At the vdW-DF3-opt1 level, Ba replacing Sc in AlB2-type scandium diboride (sublattice concentration 1/8) shows a density of states within about 0.4 eV of the Fermi level of 0.371 states/eV per atom. At the DFT (PBEsol) level, Hf4NO [P-1] shows a density of states within about 0.4 eV of the Fermi level of 0.470 states/eV per atom. At the vdW-DF3-opt2 level, TaPd3 [P63/mmc] shows a density of states within about 0.4 eV of the Fermi level of 0.465 states/eV per atom. According to DFT (PBEsol), Co replacing Ni in Zr2Ni2Ag [P4/mbm] (sublattice concentration 1/12) has a density of states within about 0.4 eV of the Fermi level of 0.763 states/eV per atom. According to BEEF-vdW, Zn replacing Pt (next to 4 Ag and 8 Pt) in ZrPt6Ag [P4/mmm] (x_Zn = 8.33%) has a density of states within about 0.4 eV of the Fermi level of 0.677 states/eV per atom. According to BEEF-vdW, Co substituting for Ir in IrO2 [Pa-3] (1 in 16) has a density of states within about 0.4 eV of the Fermi level of 0.628 states/eV per atom. According to LAK, a neutral H interstitial in BaSrMg4 [F-43m] (24-atom cell) has a density of states within about 0.4 eV of the Fermi level of 0.703 states/eV per atom. At the vdW-DF2 level, Pb replacing Bi in Sc4BiAs2 [P21/m] (sublattice concentration 1/4) shows a density of states within about 0.4 eV of the Fermi level of 0.687 states/eV per atom.